Simulation summary

compound & symmetry & theory & remark & energy of mixing from BaZn2O3 and CaZn2O3 in the Immm structure [meV/atom] \\
\hline
BaCaZn4O6 & C2/m & vdW-DF2 & doubtful: it includes the strain energy of another functional's geometry & 32.25 \\